With r²SCAN+rVV10, we obtain for CsAgS (Cmcm) a total magnetic moment per atom of 0.00 μB per atom.
Calculations on Ca3PN (R-3c) with DFT (r2SCAN) yield an ε_inf of 6.82, a min. optical phonon freq. (Γ point) of -14 cm-1 and a highest Γ-point phonon frequency including LO–TO splitting of 495 cm-1.
With DFT (r2SCAN), we obtain for ThMgGe (I4/mmm) a total magnetic moment per atom of 0.00 μB per atom.
With r²SCAN+rVV10, we obtain for VO2(OH) (C2) a ρ_calc of 3.26 g/cm3, a formation energy ΔEcp relative to the most competing phases of 78 meV per atom and a cohesion energy of 5.16 eV atom⁻¹.
Calculations on LaIr (Pnma) with DFT (r2SCAN) yield a mean atomic volume of 24.0 Å^3/atom.
Calculations on Ti3B2C2 (R-3m) (compare: mixture) with DFT (PBEsol) yield a V_PBEsol of 9.26 Å^3/atom and a PBEsol formation enthalpy ΔHf at 0 K of -0.997 eV atom⁻¹.
With r²SCAN+rVV10, we obtain for Pb2SnCl6 (P-62m) a mean atomic volume of 24.6 Å^3/atom.
Calculations on LiSr2GeN2 (P21/m) with r²SCAN+rVV10 yield a ρ_calc of 4.32 g/cm3, a formation energy ΔEcp relative to the most competing phases of 24 meV per atom, a cohesion energy of 3.95 eV atom⁻¹ and an electronic density of states at the Fermi level N(EF) of 0.08 per eV per atom.